Calculated properties

Task: estimate the r2SCAN+rVV10 result for the reaction AlMe2* → AlMe* + Me* (further dissociation; following AlMe3 → AlMe2* + Me*; the grafted Al is bonded to one N of the surface) on bare TiN(100) (1.16 nm² cell) (remark: its electronic state is in doubt; the saddle may be that of another motion).
Answer: qB(reacting Ti, TS) 1.96 e, qB(reacting Al, TS) 1.17 e and qB(reacting C, TS) -0.41 e